When a free-standing 0.59 nm thick (001) film of NbAs (space group #109) (thickness: 4 atomic layers, termination: asymmetric (Nb on top), top-side adsorbate: ordered H at 8.3 atoms/nm², temperature: 300 K, transport axis: in-plane <100> with the higher conductance) is calculated with PBEsol on rescaled r²SCAN geometries (remark: not checked against measurements; functionals differ widely on its moments), the conductance per unit width in the ballistic limit (Fermi energy shifted by -0.2 eV) is 4.17 G₀/nm, the conductance per unit width in the ballistic limit (Fermi energy shifted by -0.1 eV) is 5.13 G₀/nm, the conductance per unit width in the ballistic limit (Fermi energy shifted by +0.1 eV) is 4.19 G₀/nm and the conductance per unit width in the ballistic limit (Fermi energy shifted by +0.2 eV) is 2.67 G₀/nm.
We ran optB88-vdW//rev-vdW-DF2 on dissociation of adsorbed CHNH into adsorbed HCN and an adsorbed H atom on Si-terminated PtSi(011) (axes b < a < c) (remark: the same calculation in rev-vdW-DF2 missed its lab check) and found that its intrinsic activation energy of the surface step, from the adsorbed reactant is 1.36 eV.
We ran rev-vdW-DF2 on CNC(CH2)NC adsorbed on Ru(0001) and found that its shortest C–Ru bond length between adsorbate and surface is 2.00 angstrom, its shortest N–Ru bond length between adsorbate and surface is 2.15 angstrom, its d_max(C-N) within the adsorbate is 1.40 angstrom, its length of the C–C bond in the adsorbed state is 1.46 angstrom and its C–H bond length in the adsorbate is 1.09 angstrom.
When Sc on Ge's site in GeSi3 (space group P-4m2) (an ordered alloy) is calculated with hybrid DFT (HSE06), the minimum Sc–Si interatomic distance in charge state +1 is 2.54 angstrom, the Δr(Sc) from the lattice site, q = +1 is 1.65 angstrom, the minimum Sc–Si interatomic distance in charge state 0 is 2.60 angstrom, the Δr(Sc) from the lattice site, q = 0 is 0.34 angstrom, the minimum Sc–Si interatomic distance in charge state -1 is 2.58 angstrom and the Δr(Sc) from the lattice site, q = -1 is 0.07 angstrom.